Simulation summary

MS0 predicts that NaSbSe₂ (R3̄m, No. 166) (ε_biax = +0.75% in the (112̄0) plane) has a calculated direct gap Eg,dir of 1.144 eV. In experiments on unstrained NaSbSe2 (Fm-3m), the band gap is 1.3 eV (298 K, approximate).
HSE06 predicts that Al₄NPAs₂ (P4̄m2, No. 115) (same cell size and shape as Ga₄NPAs₂) has a calculated energy gap of 1.37 eV.
HSE03 gives MgCu4P2 (P42/mnm) (-0.8% biaxial strain in the (001) plane) a N(E) within ~0.4 eV of EF of 0.093 states/eV per atom, an elastic strain energy of 0.881 meV per atom and a mean in-plane stress (negative in compression) of -1.331 GPa.
PBEsol gives GaInB₂N₄ (I4̄2m, No. 121) (ε_biax = -0.8% in the (110) plane) an elastic strain energy of 2.155 meV per atom and a mean in-plane stress (negative in compression) of -4.523 GPa.
PBEsol gives PbLaSbO₆ (P312, No. 149) (ε_biax = +1% in the (112̄0) plane) a static εr of 16.5.
PBEsol+SOC predicts that Nb2IrCo3 (R-3m) (on the lattice of Zr2IrCo3) has a net magnetization of 0.34 Bohr magnetons per atom.
r²SCAN gives Cu₂Sn₃Al (Fmm2, No. 42) (uniaxial strain ∥ [010]: -2.4%) (remark: without LO-TO splitting) an ω_max(Γ) of 190 cm⁻¹.
HSE06 gives Pt₃Au₂La (Cmmm, No. 65) a cell volume per atom of 19.6 Å^3/atom.
MACE-MPA-0 (machine-learned potential) gives Cd₄Mg₂S₅Se (Pmm2, No. 25) (remark: without LO-TO splitting) an ω_max(Γ) of 309 cm⁻¹.
HISS gives SnY3C (Pm-3m) a N(E) within ~0.2 eV of EF of 0.417 states/eV per atom.
r²SCAN predicts that Hg₂Cd₃S₄Te (Imm2, No. 44) (pressure: 2 GPa) has a unit-cell parameter a of 4.248 Å, a b-axis length of 4.254 Å, a c-axis length of 29.31 Å, a theoretical density of 6.235 g/cm^3, a mean nearest-neighbour distance of 2.558 Å and a shortest bond length from S to its first coordination sphere of 2.528 Å.
LDA gives CuLaGe₂ (R3̄m, No. 166) a calculated energy gap of 0.00 eV.
LDA+U gives Ti₂BiLiO₆ (P4mm, No. 99) (remark: doubtful: it relaxed to a cell whose proportions differ from the given one's by over 8%) an effective mass of electrons of 1.01 mₑ.
HSE06 gives NiAu4Li (P4/mmm) a frequency of the lowest Γ-point optical mode (negative values denote imaginary frequencies) of 41.94 cm⁻¹.
DD-r2SCANH gives wurtzite BeSe (P6₃mc, No. 186) (ε_biax = +3% in the (112̄0) plane, all other strains zero) a calculated direct gap Eg,dir of 5.246 eV. Measurements on unstrained BeSe (zincblende, F-43m) find a smallest direct gap of 5.5 eV (direct gap at zone centre).
LDA gives Al₈PAs₆Sb (R3m, No. 160) (remark: doubtful: it includes the strain energy of another functional's geometry) a formation energy per atom of -0.42 eV/atom.
r²SCAN predicts that GaNb₂Ti (P4₂/mmc, No. 131) has a formation energy per atom of -0.27 eV/atom.
PBEsol gives Sc3Co2Ga (P4/mmm) (-3.6% uniaxial strain along [001]) a calculated energy gap of 0.00 eV.
optB86b-vdW predicts that Sc₄P₃Se (I4/mmm, No. 139) has a cell volume per atom of 18.8 Å^3/atom.
rVV10 predicts that W₄SeS₃Te₄ (Pm, No. 6) has a compression modulus of 48 GPa.
HSE06 gives CuTiZr (I4mm, No. 107) (remark: without LO-TO splitting) an ω_max(Γ) of 253 cm⁻¹.
r²SCAN gives monoclinic Ga₂Se₃ an average Se-site bond length (first coordination sphere) of 2.430 Å.
HSEsol gives InZr₄Sc (Cmmm, No. 65) a cell volume per atom of 22.5 Å^3/atom.
RPA@r2SCAN gives NiV₃Ta₂ (R3̄m, No. 166) a formation energy per atom of -0.13 eV/atom.